Simulation summary

Q: What does r2SCAN+rVV10 shifted to the HSE06 gap give for C13H11NO [P-1]?
A: The n(0) is 1.85, the high-frequency relative permittivity is 3.43, the n(589 nm) is 1.91, the static electronic birefringence is 0.428, the optical birefringence at 589 nm is 0.501 and the Abbe number is 18.

Q: What does r2SCAN give for Pt2Zn3 [C2/m]?
A: The resistivity–mean free path product along the worst axis is 12.2 ×10⁻¹⁶ Ω m².

Q: What does r2SCAN give for La3Rh7P4 [C2/m]?
A: The perceptual lightness L* is 75, the CIE 1976 a* coordinate is 2, the color parameter b* is 3 and the chroma (C*ab) is 4.

Task: estimate the r2SCAN result for Sr2Pd5Ge3 [Ibam].
Answer: average Sr Bader charge 1.44 e, average Pd Bader charge -0.62 e and average Ge Bader charge 0.08 e

Q: What does r2SCAN give for Pd2Au3Zn [P-1]?
A: The orbital-resolved DOS at EF for Pd 4d (eV⁻¹ per Pd atom) is 0.33, the orbital-resolved DOS at EF for Au 5d (eV⁻¹ per Au atom) is 0.097 and the orbital-resolved DOS at EF for Zn 3d (eV⁻¹ per Zn atom) is 0.006.

Task: estimate the r2SCAN+rVV10 result for La5SnTe4 [I4/m].
Answer: reflectivity for light of wavelength 450 nm 26 %, reflectivity for light of wavelength 550 nm 30 %, reflectivity for light of wavelength 633 nm 31 % and reflectivity for light of wavelength 650 nm 31 %

Q: What does r2SCAN shifted to the HSE06 gap give for Ba5TiN4F2 [Amm2]?
A: The refractive index n along [100] at λ = 589 nm is 2.71, the refractive index nb at 589 nm is 2.65 and the refractive index n in the crystallographic c direction at λ = 589 nm is 2.48.

Task: estimate the r2SCAN result for V4SiC2P [P-6m2].
Answer: V–C nearest-neighbor distance 2.04 Å, V–P nearest-neighbor distance 2.40 Å and V–Si nearest-neighbor distance 2.53 Å